Crystal  Symmetry  Functional  Theoretical band gap E_g [eV]
CoCu₇  No. 11  PBEsol  0.00